DFT results

According to DFT-LDA, Hf2ZrNbO8 [Pmm2] (-2.4% biaxial strain in the (010) plane) has an E_strained − E_unstrained of 15.09 meV per atom and an average of the two in-plane principal stresses (tension taken as positive) of -9.820 GPa.

According to GGA-PBE, Cd4Se3S [P-43m] (+1% biaxial strain in the (001) plane, other dimensions held) has an E_strained − E_unstrained of 1.254 meV per atom and an average of the two in-plane principal stresses (tension taken as positive) of 0.955 GPa.

At the PET-OMat-S (machine-learned potential) level, chalcopyrite copper indium diselenide [I-42d] (+1.6% biaxial strain in the (100) plane) shows an E_strained − E_unstrained of 2.133 meV per atom and an average of the two in-plane principal stresses (tension taken as positive) of 0.852 GPa.

According to rigid-ion Morse (force field), anatase-type zirconia (-0.5% uniaxial strain along [001]) has an E_strained − E_unstrained of 0.201 meV per atom and a σ_uniaxial (tensile > 0) of -0.903 GPa.

According to MACE-MPA-0 (machine-learned potential), Pt2NiGe2 [Amm2] (+1% uniaxial strain along [100], other dimensions held) has an E_strained − E_unstrained of 1.241 meV per atom and a σ_uniaxial (tensile > 0) of 2.529 GPa.

At the GGA-PBE level, a sheet of Sr2CuO2I2 (-1% biaxial strain in its plane) shows an E_strained − E_unstrained of 2.120 meV per atom.

According to GGA-PBEsol, tetragonal tungsten trioxide [P4/ncc] (+2.4% biaxial strain in the (001) plane) has an E_strained − E_unstrained of 7.028 meV per atom and an average of the two in-plane principal stresses (tension taken as positive) of 5.265 GPa.

According to EAM (force field), FeCo2Pd [P4mm] (+1.2% biaxial strain in the (110) plane) has an E_strained − E_unstrained of 1.975 meV per atom and an average of the two in-plane principal stresses (tension taken as positive) of 2.073 GPa.

At the PET-OMat-S (machine-learned potential) level, Sr2HfNbO6 [P4/mmm] (+2.25% uniaxial strain along [001]) shows an E_strained − E_unstrained of 6.043 meV per atom and a σ_uniaxial (tensile > 0) of 6.057 GPa.

At the CHGNet 0.3.0+D3(BJ) (machine-learned potential) level, Hf2ZrS6 [P-3m1] (+3% shear strain between [11-20] and [1-100]) shows an E_strained − E_unstrained of 1.547 meV per atom and a tangential stress of 0.762 GPa.

At the GGA-PBEsol level, W3MoO12 [P4] (+2% biaxial strain in the (001) plane, other dimensions held) shows an E_strained − E_unstrained of 2.945 meV per atom and an average of the two in-plane principal stresses (tension taken as positive) of 2.518 GPa.

According to GGA-PBEsol, In2GeSiO7 [Cm] (+2.25% shear strain between [001] and [010]) has an E_strained − E_unstrained of 1.391 meV per atom and a tangential stress of 1.613 GPa.

At the MACE-MPA-0 (machine-learned potential) level, Ac2ZnSn [Fm-3m] (+1% biaxial strain in the (001) plane) shows an E_strained − E_unstrained of 0.734 meV per atom and an average of the two in-plane principal stresses (tension taken as positive) of 0.359 GPa.

According to GGA-PBEsol, ScInAl2N4 [I-4] (-2.4% uniaxial strain along [001]) has an E_strained − E_unstrained of 1.880 meV per atom and a σ_uniaxial (tensile > 0) of -1.927 GPa.

At the GGA-PBE level, theta-alumina (+1.5% biaxial strain in the (001) plane) (remark: doubtful) shows an E_strained − E_unstrained of 5.069 meV per atom.

At the PET-OMat-S+D3(BJ) (machine-learned potential) level, a sheet of InGaSe2 (+2% uniaxial strain along a shortest lattice vector, other dimensions held) shows an E_strained − E_unstrained of 2.336 meV per atom and a σ2D (uniaxial, tensile positive) of 1.113 N/m.